With N12, we obtain for the (11-20) surface of Mg2Zn3S4Te (R3m) (5.9 Å film) an electron affinity (EA) of 3.1 eV.

Calculations on a (100)-oriented surface of monoclinic intermetallic Sr2Pt2In (C2/c) (14.9-Å-thick slab) with HSE06 hybrid DFT yield an E_vac − EF of 2.9 eV.

Calculations on Rh2Sn3Pb (Fmm2) with HSE06 hybrid DFT yield a computed band gap of 0.0 eV.

With GGA-PBEsol, we obtain for orthorhombic VNb2TaO8 (vanadium niobium tantalum oxide) (Imm2) (remark: not the ground state; doubtful; without LO-TO splitting) an ω_max(Γ) of 699 cm-1.

Calculations on a (11-20)-oriented surface of trigonal In4NP3 (P3m1) (10.0-Å-thick slab) with BEEF-vdW (remark: doubtful: it includes the strain energy of another functional's geometry) yield a specific surface energy of 0.4 J/m2.

With r2SCAN meta-GGA, we obtain for GdPd2GaSi2 (Cmmm) a volume of 17 Å^3/atom.

Calculations on a N-for-S substitution in monoclinic SbSI (C2/m) (substituted fraction x = 1/12) with r²SCAN+D3(BJ) (remark: doubtful) yield a substitutional energy of 2.7 eV.

With PET-MAD-S 1.6 (machine-learned potential), we obtain for tetragonal intermetallic TiGa2 (I41/amd) an E_f of -0.5 eV/atom.

With HSE06 hybrid DFT, we obtain for a Ru-for-Co substitution (next to 8 Co and 4 Cu) in orthorhombic intermetallic Co5NiCu2 (Pmm2) (substituted fraction x = 1/20) (remark: doubtful) a net magnetic moment of the simulation cell (spin only) of 41.84 Bohr magnetons.

Calculations on a (100)-oriented surface of monoclinic MgPb4Se5 (magnesium lead selenide) (C2/m) (18.3-Å-thick slab) with HISS+SOC (remark: doubtful: it includes the strain energy of another functional's geometry) yield a specific surface energy of 0.3 J/m2.

Calculations on tetragonal V2MoGe2 (vanadium molybdenum germanide) (P4/mbm) with HSE06 hybrid DFT yield an elastic modulus C33 of 293.4 GPa, an elastic modulus C44 of 123.2 GPa, a Hill-averaged Poisson ratio of 0.280, a longitudinal wave velocity of the polycrystalline aggregate of 6.552 km s⁻¹, a polycrystalline shear wave velocity of 3.624 km s⁻¹ and a θD^el of 497.1 K.

Calculations on a neutral Si vacancy defect in hexagonal Ta5Si3N (P63/mcm) (cell size N_atoms = 36) with r2SCAN meta-GGA yield a mean outward displacement of first-shell atoms from the defect site of -0.026 Å and a greatest distance moved by any host atom of 0.102 Å.

Calculations on a sheet of triclinic CrGe2F6 (P-1) (2 layers thick) with LDA+U yield a computed band gap of 2.4 eV.

With GGA-PBEsol, we obtain for the (100) surface of SrSnS2 (P21/m) (8.4 Å film) a mean NN distance of 2.688 Å, a distance between the top and bottom atomic planes of the slab of 7.657 Å and a minimum nearest-neighbour distance of 2.553 Å.

With OFR2, we obtain for tetragonal Nb2FeB2 (niobium iron boride) (P4/mbm) a volume of 11 Å^3/atom.

With HSEsol, we obtain for a neutral Pt vacancy defect in tetragonal intermetallic BaPtSn3 (I4mm) (cell size N_atoms = 25) a DOS near EF (about ±0.4 eV) of 0.318 states/eV per atom.